Crystal  Symmetry  Functional  Result
monoclinic Mg6PtZn5  No. 10  DFT-r2SCAN  imaginary dielectric function ε2 (interband only) at 0.5 eV 151; imaginary dielectric function ε2 (interband only) at 0.75 eV 92; imaginary dielectric function ε2 (interband only) at 1 eV 64; imaginary dielectric function ε2 (interband only) at 1.25 eV 52; imaginary dielectric function ε2 (interband only) at 1.5 eV 35; imaginary dielectric function ε2 (interband only) at 2 eV 15
tetragonal Ti5TaCo4  No. 123  DFT-r2SCAN  imaginary dielectric function ε2 (interband only) at 0.5 eV 68; imaginary dielectric function ε2 (interband only) at 0.75 eV 40; imaginary dielectric function ε2 (interband only) at 1 eV 26; imaginary dielectric function ε2 (interband only) at 1.25 eV 22; imaginary dielectric function ε2 (interband only) at 1.5 eV 22; imaginary dielectric function ε2 (interband only) at 2 eV 20
tetragonal YPd3  No. 139  DFT-r2SCAN  imaginary dielectric function ε2 (interband only) at 3 eV 19; imaginary dielectric function ε2 (interband only) at 5 eV 8.8
monoclinic Hf2GaGe  No. 11  DFT-r2SCAN  imaginary dielectric function ε2 (interband only) at 3 eV 14; imaginary dielectric function ε2 (interband only) at 5 eV 11
tetragonal Mn4Co3Ni  No. 123  DFT-r2SCAN  imaginary dielectric function ε2 (interband only) at 3 eV 22; imaginary dielectric function ε2 (interband only) at 5 eV 7.1
monoclinic RhSnTe4  No. 12  r2SCAN+rVV10  imaginary dielectric function ε2 (interband only) at 3 eV 17; imaginary dielectric function ε2 (interband only) at 5 eV 8.2
Ir2ZrSn  P63/mmc  DFT-r2SCAN  imaginary dielectric function ε2 (interband only) at 0.5 eV 36; imaginary dielectric function ε2 (interband only) at 0.75 eV 40; imaginary dielectric function ε2 (interband only) at 1 eV 20; imaginary dielectric function ε2 (interband only) at 1.25 eV 15; imaginary dielectric function ε2 (interband only) at 1.5 eV 19; imaginary dielectric function ε2 (interband only) at 2 eV 18
tetragonal YPtAl5  No. 123  DFT-r2SCAN  imaginary dielectric function ε2 (interband only) at 3 eV 15; imaginary dielectric function ε2 (interband only) at 5 eV 11
Zr3Rh4Si4  Immm  DFT-r2SCAN  imaginary dielectric function ε2 (interband only) at 0.5 eV 39; imaginary dielectric function ε2 (interband only) at 0.75 eV 23; imaginary dielectric function ε2 (interband only) at 1 eV 19; imaginary dielectric function ε2 (interband only) at 1.25 eV 24; imaginary dielectric function ε2 (interband only) at 1.5 eV 29; imaginary dielectric function ε2 (interband only) at 2 eV 22
Ti4NiPd  P4/mmm  DFT-r2SCAN  imaginary dielectric function ε2 (interband only) at 0.5 eV 59; imaginary dielectric function ε2 (interband only) at 0.75 eV 44; imaginary dielectric function ε2 (interband only) at 1 eV 39; imaginary dielectric function ε2 (interband only) at 1.25 eV 40; imaginary dielectric function ε2 (interband only) at 1.5 eV 36; imaginary dielectric function ε2 (interband only) at 2 eV 24
tetragonal Sc2Ge  No. 129  DFT-r2SCAN  imaginary dielectric function ε2 (interband only) at 0.5 eV 20; imaginary dielectric function ε2 (interband only) at 0.75 eV 21; imaginary dielectric function ε2 (interband only) at 1 eV 14; imaginary dielectric function ε2 (interband only) at 1.25 eV 16; imaginary dielectric function ε2 (interband only) at 1.5 eV 17; imaginary dielectric function ε2 (interband only) at 2 eV 23
rhombohedral Sr2Pt6AlP  No. 166  DFT-r2SCAN  imaginary dielectric function ε2 (interband only) at 0.5 eV 61; imaginary dielectric function ε2 (interband only) at 0.75 eV 36; imaginary dielectric function ε2 (interband only) at 1 eV 24; imaginary dielectric function ε2 (interband only) at 1.25 eV 18; imaginary dielectric function ε2 (interband only) at 1.5 eV 16; imaginary dielectric function ε2 (interband only) at 2 eV 17
orthorhombic ZnGe2P  No. 25  DFT-r2SCAN  imaginary dielectric function ε2 (interband only) at 0.5 eV 8.5; imaginary dielectric function ε2 (interband only) at 0.75 eV 5.6; imaginary dielectric function ε2 (interband only) at 1 eV 5.9; imaginary dielectric function ε2 (interband only) at 1.25 eV 5.3; imaginary dielectric function ε2 (interband only) at 1.5 eV 3.6; imaginary dielectric function ε2 (interband only) at 2 eV 6.6
hexagonal MgAg2In  No. 194  DFT-r2SCAN  imaginary dielectric function ε2 (interband only) at 3 eV 15; imaginary dielectric function ε2 (interband only) at 5 eV 2.2
tetragonal Y2Cu2In  No. 127  DFT-r2SCAN  imaginary dielectric function ε2 (interband only) at 3 eV 13; imaginary dielectric function ε2 (interband only) at 5 eV 6.0
tetragonal ScZn2Ga  No. 123  DFT-r2SCAN  imaginary dielectric function ε2 (interband only) at 3 eV 13; imaginary dielectric function ε2 (interband only) at 5 eV 10